YIrCd2 (Cmcm, #63) was studied in r2SCAN, where its magnetic moment equals 0.00 μ_B/atom.